Formula; System; Functional; Remark; Result
homogeneous gas reaction in which AlH(CH3)Cl and BH3 swap ligands to yield AlH2Cl and BH2CH3; -; r2SCAN-D4//ωB97X-D3(BJ); not checked against measurements; ΔH_rxn at 298 K -7.5 kJ mol⁻¹
amorphous In-Ga-Zn oxide (In:Ga:Zn = 2:3:1); "O atom (bonded to 1 In, 1 Ga and 1 Zn; 2.74 Å from the defect) at interstitial H (charge -1; as H on metal; nearest metals Zn at 1.6 Å, Zn at 1.8 Å, In at 2.6 Å, Ga at 3.1 Å and Ga at 3.4 Å)"; r2SCAN meta-GGA; "not checked against measurements; a learned potential made the glass; usually not the lowest form at this charge; includes a lasting rearrangement of the glass; without the cell's charged background, about 0.2 eV higher per unit of positive charge; with the core hole its sign may differ"; "initial-state chemical shift of the O 1s binding energy from its mean in the defect-free film 0.00 eV; initial-state O 1s core-level shift (CLS) from the same atom's binding energy in the pristine structure -0.03 eV"